Within DD-PBE0 on HSE06 geometries, a vacancy of Al next to interstitial H in α-Al2O3 in R-3c (charge -1, spin 1/2, about C1 symmetry) is found to have a net spin magnetization summed over all Al sites of -0.01 electrons, a net spin magnetization summed over all H sites of 0.01 electrons and a net spin magnetization summed over all O sites of 1.01 electrons.
Within DD-PBE0 on HSE06 geometries, O on N's site next to a vacancy of N in wurtzite AlN in P63mc (charge +1, spin 1/2, about Cs symmetry) is found to have a net spin magnetization summed over all Al sites of 0.70 electrons, a net spin magnetization summed over all N sites of 0.23 electrons and a net spin magnetization summed over all O sites of 0.07 electrons.